Within DFT (r2SCAN), N substituting for P in rock-salt InP (Fm-3m) (1 in 16) (remark: doubtful) is found to have a substitution energy of 1.20 eV.

Within DFT-PBEsol, a cobalt atom occupying an iridium lattice site (CoIr) in Ir₃Ba₂O₉ (I23, no. 197) (1 out of 6) (remark: doubtful) is found to have a substitution energy of -0.23 eV.

An antimony atom occupying a germanium lattice site (SbGe) in Sr₄GeTeI₂ (P2/m, no. 10) (1 out of 4) was studied in r²SCAN+rVV10, where its substitution energy equals -1.23 eV.

Within DFT (LDA), I substituting for Te (site 2 of 2) in Y3SnTe2 (C2/c) (1 in 12) (remark: doubtful: it includes the strain energy of another functional's geometry) is found to have a substitution energy of 0.65 eV.

Si substituting for As (site 2 of 4) in Mn4As6S3 (R3m) (1 in 12) was studied in DFT (r2SCAN), where its substitution energy equals 0.25 eV.

Within PBEsol+D3(BJ), a bromine atom occupying a selenium lattice site (BrSe) in a sheet of Bi₂S₂Se (1 out of 7) (remark: doubtful: it includes the strain energy of another functional's geometry) is found to have a substitution energy of 0.00 eV.

An arsenic atom occupying a selenium lattice site (AsSe) in TiHf₂S₄Se₂ (P-3m1, no. 164) (1 out of 8) was studied in rev-vdW-DF2 (remark: doubtful), where its substitution energy equals 1.94 eV.

Within DFT-PBEsol, a copper atom occupying an iron lattice site (CuFe) (8-fold site) in ordered Fe₃Sn₀.₅Si₀.₅ (P4/mmm, no. 123) (1 out of 24) is found to have a substitution energy of 0.65 eV.